Computed values

clean Mo(110) versus hydroxylated monoclinic ZrO2(-111) with bridging OH at 4.5 per nm², initial uptake of MoOF4 with no inhibitor, precursor pressure at the surface 10 Pa by transition-state theory on optB88-vdW//r2SCAN+rVV10 (no better than guessing on published processes) (remark: r2SCAN+rVV10 missed its lab check on sticking probabilities; first steps on ideal surfaces, not a film's selectivity; this approach missed its lab check on selectivity; uptake on Mo(110) may be too high; uptake on ZrO2 may be too high) → log10 of the uptake rate on Mo(110) over that on ZrO2 (250 °C) 0.0, log10 of the uptake rate on Mo(110) over that on ZrO2 (400 °C) 0.0, log10 of the uptake rate on Mo(110) over that on ZrO2 (550 °C) 0.0